Co$_2$NiGe$_3$ [C2/m] was studied in DFT (r2SCAN), where its average volume per atom equals 13.1 Å³/atom.